Simulation summary

crystal; symmetry; case; method; remark; result
methylated amorphous SiO2 as a model for SiOCH, with 2.8 Si–CH3 nm⁻² and 1.4 OH nm⁻²; -; Mo(C6H6)2 adsorbed, in-plane cell area 1.45 nm²; HSE06-D3(BJ)//r2SCAN+rVV10; "not checked against measurements; a structure isn't fully relaxed; one patch of a glass that a learned potential made; the slab may have a lower form"; molecular adsorption energy (negative if bound) -0.83 eV
Cu atom dissolved interstitially in amorphous Ti37Al27C36; -; inserted into the largest voids, then relaxed, average over sites; RPBE on r2SCAN geometries; "not checked against measurements; a learned potential made the glass"; solution energy (against bulk Cu) -0.06 eV
ZnInGaO4; R3m; Na on Zn's site, ordered model, charge -1, no free-carrier scattering, 1e20 defects/cm³, averaged over directions; PBEsol (partly with r2SCAN force constants) + T-matrix and Boltzmann transport; "the same calculation in r2SCAN missed its lab check on dopants that give free carriers; the defect's scattering is probably a little low; the change in the bonds probably reaches beyond the atoms calculated; the real, disordered material conducts heat much less well"; lattice thermal conductivity at 300 K (with only the defect's force-constant change) 20.8 W/(m K)
a-In–Ga–Zn–O with cation ratio In:Ga:Zn = 1:3:2; -; "O atom (bonded to 2 Ga and 2 Zn; 2.81 Å from the defect) at interstitial H (charge -1; as H on metal; nearest metals Zn at 1.6 Å, In at 2.1 Å, Ga at 2.4 Å, Ga at 3.1 Å and Ga at 3.2 Å)"; LAK on r2SCAN geometries; "such values missed their lab check; a learned potential made the glass; usually not the lowest form at this charge; includes a lasting rearrangement of the glass"; quadrupole coupling C_Q of ¹⁷O -2.80 MHz